Computed values

crystal	symmetry	system	theory	remark	result	expt.
tetragonal Sr2TiSnO6	I4/m	Sb atom occupying a Sn lattice site, 1 in 4	PBE	-	calculated largest energy gap near the Fermi level 1.943 eV; calculated E_gap (HOMO-LUMO) 0.000 eV	-
ZnTiO2Cl2	Pmm2	-	PBE+D3(BJ)	-	volume 17 Å³ per atom	-
tetragonal Sn2GeSi	P-4m2	-	LAK	-	calculated largest energy gap near the Fermi level 0.269 eV; calculated E_gap (HOMO-LUMO) 0.269 eV	-
rutile VO2 (001) surface	-	4.3 Å film	r2SCAN	-	calculated electronic band gap 0.2 eV	bulk VO2 (monoclinic): band gap = 0.6 eV (semiconducting phase, approximate value)
rhombohedral TiFeI6	R3	-	rVV10	-	calculated electronic band gap 0.2 eV	-
Li4C2S5O	P1	-	PBEsol	-	nearest-neighbor distance averaged over S atoms 1.724 angstrom	-
orthorhombic Li4H3ZnN3	Imm2	In atom occupying a Zn lattice site, 1 in 4	PBEsol	doubtful: it includes the strain energy of another functional's geometry	substitution energy 2.1 eV	-
ZrAl2Ru3	P-3m1	-	PBE	-	heat of formation -0.7 eV atom⁻¹	-
zinc-blende CuCl	F-43m	Te atom occupying a Cl lattice site, 1 in 16	PET-MAD-S 1.6 (machine-learned potential)	-	substitution energy 1.3 eV	-
monoclinic Si5C3	Pm	Bi atom occupying a Si lattice site (site 4 of 5), 1 in 20	LAK	doubtful: it includes the strain energy of another functional's geometry	substitution energy 4.8 eV	-
ZnInGaTe4	I-4	-	PET-OMAD-S (machine-learned potential)	-	incompressibility 36 GPa	-
monoclinic Ga4AsSb3 (010) surface	Cm	4.3 Å film	PBEsol	-	CBM depth below vacuum 3.9 eV	-
monoclinic HfMoO5 (010) surface	Cm	3.8 Å film	PBEsol	-	surface energy γ 0.4 J/m2	-
trigonal Rb5CuSe3	P31m	Te atom occupying a Se lattice site, 1 in 9	PBE	-	calculated largest energy gap near the Fermi level 0.373 eV; calculated E_gap (HOMO-LUMO) 0.373 eV	-
monoclinic GeSiN2O (001) surface	P21	14.4 Å film	PBEsol	-	ionization potential 6.5 eV	-
orthorhombic TiPdAlAs (100) surface	Pmn21	3.6 Å film	LDA	-	work function Φ 4.4 eV	-